Calculated properties

ordered Zr0.5Ti0.5Ni2 (Cmmm, no. 65) by RPA@r2SCAN → ΔH_mix relative to TiNi2 (I4/mmm) and ZrNi2 (I4/mmm) 15.27 meV atom⁻¹
CaAu4Cd2 (100) (I4/mmm, no. 139), 10.6 Å film by HSE12 → vacuum work function 4.5 eV
VMnFeGa (110) (F-43m, no. 216), 6.0 Å film by r2SCAN+rVV10 (remark: doubtful) → vacuum work function 4.6 eV
strontium titanate (P2_1/m, no. 11) by DFT-HSE06 → theoretical direct band gap 6.008 eV [expt.: SrTiO3 (cubic perovskite): smallest direct gap = 3.75 eV (Γ-Γ)]
Co3Pd (P4/mmm), neutral Co vacancy (next to 8 Co and 4 Pd), 32-atom cell by DFT-r2SCAN → average nearest-neighbor outward relaxation at the defect site -0.010 Å, greatest distance moved by any host atom 0.043 Å
molybdenum diphosphide (100) (Cmc2_1, no. 36), 4.7 Å film by r2SCAN+rVV10 → density of electronic states g(E) within roughly 0.2 eV on either side of the Fermi level 0.594 states/eV per atom
SnPtS2Te2 (Pm, no. 6), S_i (q = 0) defect, 24-atom cell by r2SCAN+D3(BJ) → greatest distance moved by any host atom 0.664 Å
LaYLu2O6 (Pmn2_1, no. 31) by MACE-MPA-0 (machine-learned potential) → volume 14 Å³ per atom
HMnNiO3 (Cmc2_1, no. 36) by r2SCAN-L → largest atomic spin magnetic moment 3.541 μB
ramsdellite titanium dioxide, Ca_Ti defect, 25% Ca by DFT-r2SCAN → theoretical maximum bandgap in the neighbourhood of the Fermi energy 1.258 eV, theoretical gap between the highest occupied and lowest unoccupied levels 0.979 eV [expt.: undoped TiO2 (anatase, I41/amd): band gap = 3.2 eV (bulk)]
BaSb2 (I41/amd) by DFT-PBEsol → lattice constant a 6.420 Å, lattice parameter c 9.214 Å, crystal density 6.661 g cm⁻³, mean NN distance 3.397 Å, average distance d_avg from Sb to the 6 nearest atoms 3.226 Å
ordered Ba0.5Sr0.5AgTeF (P4mm, no. 99), Pb_Sr defect, 1 in 4 by DFT-r2SCAN → ΔE_sub 4.1 eV
NaLiCuAs (Ama2, no. 40) by DFT-HSE06 (remark: doubtful: it includes the strain energy of another functional's geometry) → formation energy per atom -0.5 eV/atom
hexagonal GdPdAl by DFT-HSE06 → density of electronic states g(E) within roughly 0.2 eV on either side of the Fermi level 0.492 states/eV per atom, spin polarization near EF 9.29 %, largest atomic spin magnetic moment 7.176 μB
SnPtO4 (C2/m, no. 12), 2D slab, 3 layers by r2SCAN+rVV10 → theoretical direct band gap 2.470 eV
rubidium hydrosulfide (Cmcm, no. 63) by DFT-PBEsol → formation energy per atom -0.8 eV/atom [expt.: RbHS (R-3m): formation enthalpy = -62.4 kcal/mol (298 K)]